Computed values

[LDA] wurtzite CdS, (10-10)-plane biaxial strain: +1%: calculated bandgap energy = 0.94 eV [experimental value: unstrained CdS (P63mc): band gap 2.4 eV (bulk)]